Within r²SCAN, the (100) face of La₄CoCl₅ (lanthanum cobalt chloride) (C2/m, no. 12) (16.0 Å thick film) is found to have a conduction band minimum below the vacuum level of 2.24 eV.